First-principles data

Task: estimate the LDA result for Cs₂N₂SeZn₃ (P6/mmm, no. 191).
Answer: calculated energy gap 0.60 eV

Q: What does GGA-PBE give for N₂TiW (P6̄m2, no. 187)?
A: The calculated energy gap is 0.00 eV.

Q: What does HSE06@PBE give for NaBeSb (P63/mmc)?
A: The calculated energy gap is 1.48 eV.

Task: estimate the PBE0 result for GeSc₂Te₄ (I4̄m2, no. 119).
Answer: calculated energy gap 1.39 eV

Task: estimate the r2SCAN+rVV10 result for HfO₅W (I4mm, no. 107).
Answer: calculated energy gap 1.94 eV

Task: estimate the r²SCAN result for SnGe (Cm) (+0.5% biaxial strain in the (001) plane).
Answer: calculated energy gap 0.00 eV

Task: estimate the HSE06@PBE result for O₃PbRb₂ (Cmcm, no. 63) (-0.8% uniaxial strain along [100]).
Answer: calculated energy gap 2.81 eV

Q: What does LDA give for HfPb (Pm3̄m, no. 221)?
A: The calculated energy gap is 0.00 eV.

Q: What does HSE06@PBE give for Bi₂O₆Sr (P3̄1m, no. 162) (+3% uniaxial strain along [0001], other dimensions held)?
A: The calculated energy gap is 2.75 eV.
Measurements on unstrained Bi2O6Sr (P-31m) find an optical gap of 2.0 eV (diffuse reflectance).

Q: What does GGA-PBEsol give for tetragonal perovskite barium titanate (+3% biaxial strain in the (110) plane)?
A: The calculated energy gap is 1.70 eV.
In experiments on unstrained BaTiO3 (P4mm), the band gap is 3.25 eV.

Task: estimate the HSEsol result for ordered Na₀.₅Li₀.₅Si (Imm2, no. 44) (at 6 GPa).
Answer: calculated energy gap 0.00 eV

Task: estimate the GGA-PBEsol result for As₂HgNa₄ (R3̄m, no. 166).
Answer: calculated energy gap 0.52 eV

Task: estimate the GW (G0W0@PBE) result for zinc-blende beryllium selenide (F4̄3m, no. 216).
Answer: calculated energy gap 3.74 eV
In experiments on it, the band gap is 4.2 eV.

Task: estimate the HSE06@PBE result for GeC3O8 (C2) (+3% biaxial strain in the (001) plane).
Answer: calculated energy gap 6.48 eV

Q: What does GGA-PBE give for Li₂NbS₆Ta (R3, no. 146)?
A: The calculated energy gap is 0.85 eV.

Q: What does HSEsol give for Ba₂O₆SnTi (P4/mmm, no. 123) (-3% biaxial strain in the (110) plane)?
A: The calculated energy gap is 3.30 eV.